Calculated properties

Compound  Case  Functional  Remark  ¹⁷O quadrupole coupling constant (C_Q) [MHz]  EFG asymmetry parameter η
amorphous InGaZnO4 with a low mass density of 5.24 g cm⁻³  O atom (bonded to 2 In and 1 Ga; 2.95 Å from the defect) at interstitial H (charge -1; as a hydroxyl; nearest metals In at 2.6 Å, In at 2.6 Å, Ga at 2.7 Å, Ga at 2.8 Å and In at 2.8 Å)  DFT (r2SCAN)  such values missed their lab check; a learned potential made the glass; metals trap two of the electrons, and in HSE06 such forms are almost never as stable as charge +1  3.52  0.72